First-principles data

We ran PBE on Li2TaNbO6 (R-3, #148) (-1.5% equibiaxial strain in (11-20)) and found that its elastic strain energy is 5.425 meV atom⁻¹ and its ⟨σ_∥⟩ (tension positive) is -5.129 GPa.

When Ga2AlAs3 (P3m1, #156) is calculated with GLLB-SC, the electron effective mass m* is 0.08 m₀.

We ran LDA on InGa3P2Sb2 (R3m) and found that its ΔE_f is -0.19 eV per atom.

When ReMoO6 (P4mm) (+3% uniaxial strain along [100], other dimensions held) is calculated with PBEsol (remark: doubtful), the elastic strain energy is 13.03 meV atom⁻¹.